First-principles data

r2SCAN gives orthorhombic La3Ge2Cl [Immm] an ε2^inter(0.5 eV) of 28, an ε2^inter(0.75 eV) of 20, an ε2^inter(1 eV) of 16, an ε2^inter(1.25 eV) of 13, an ε2^inter(1.5 eV) of 11 and an ε2^inter(2 eV) of 8.8.

r2SCAN predicts that tetragonal BaMgGa3 [I-4m2] has an ε2^inter(3 eV) of 16 and an ε2^inter(5 eV) of 5.0.

r2SCAN predicts that triclinic Sc3MgZr4 [P-1] has an ε2^inter(0.5 eV) of 77, an ε2^inter(0.75 eV) of 58, an ε2^inter(1 eV) of 47, an ε2^inter(1.25 eV) of 35, an ε2^inter(1.5 eV) of 27 and an ε2^inter(2 eV) of 21.

r2SCAN gives Cu2GeSe3 [P31m] an ε2^inter(3 eV) of 6.3 and an ε2^inter(5 eV) of 7.3.

r2SCAN+rVV10 gives monoclinic La4GeAs2Se [P2/m] an ε2^inter(0.5 eV) of 24, an ε2^inter(0.75 eV) of 18, an ε2^inter(1 eV) of 12, an ε2^inter(1.25 eV) of 9.5, an ε2^inter(1.5 eV) of 8.7 and an ε2^inter(2 eV) of 7.7.

r2SCAN predicts that Sr6PdAu5 [Cmmm] has an ε2^inter(0.5 eV) of 9.7, an ε2^inter(0.75 eV) of 4.4, an ε2^inter(1 eV) of 3.8, an ε2^inter(1.25 eV) of 3.6, an ε2^inter(1.5 eV) of 4.4 and an ε2^inter(2 eV) of 8.9.

r2SCAN gives VNi2Ir2 [C2/m] an ε2^inter(0.5 eV) of 130, an ε2^inter(0.75 eV) of 67, an ε2^inter(1 eV) of 51, an ε2^inter(1.25 eV) of 48, an ε2^inter(1.5 eV) of 51 and an ε2^inter(2 eV) of 43.

r2SCAN predicts that orthorhombic SrCa5Mg6 [Cmmm] has an ε2^inter(3 eV) of 5.0 and an ε2^inter(5 eV) of 1.9.